{"formula": "oxidative addition reaction Rh(Me-amd)(CO)(g) + HI(g) → RhH(Me-amd)I(CO)(g)", "case": "Me-amd: N,N'-dimethylacetamidinate", "xc": "ωB97X-D3(BJ)", "I-H distance (broken bond, in the product) [Å]": 3.10, "I-H Mayer bond order (broken bond, in the product)": 0.02, "Rh-I distance (new bond in the product) [Å]": 2.58, "Rh-I Mayer bond order (new bond in the product)": 0.91, "Rh-H distance (new bond in the product) [Å]": 1.49, "Rh-H Mayer bond order (new bond in the product)": 0.94}
{"formula": "transition state of the gas-phase oxidative addition Rh(Me-amd)(CO)2 + HI → RhH(Me-amd)I(CO)2", "case": "singlet path; Me-amd: N,N'-dimethylacetamidinate", "xc": "ωB97X-D3(BJ)", "I-H distance (breaking bond) [Å]": 1.93, "I-H Mayer bond order (breaking bond)": 0.43, "Rh-I distance (forming bond) [Å]": 2.88, "Rh-I Mayer bond order (forming bond)": 0.61, "Rh-H distance (forming bond) [Å]": 1.62, "Rh-H Mayer bond order (forming bond)": 0.52}
{"formula": "transition state of the gas-phase oxidative addition Rh(EtCp) + HI → RhH(EtCp)I", "case": "triplet path", "xc": "ωB97X-D3(BJ)", "I-H distance (breaking bond) [Å]": 1.63, "I-H Mayer bond order (breaking bond)": 0.90, "Rh-I distance (forming bond) [Å]": 2.66, "Rh-I Mayer bond order (forming bond)": 0.52, "Rh-H distance (forming bond) [Å]": 2.56, "Rh-H Mayer bond order (forming bond)": 0.07}